Simulation summary

Calculations on AlBN2 (P-4m2) (+1% (100) biaxial strain) with PBE yield a calculated VBM–CBM gap of 3.00 eV.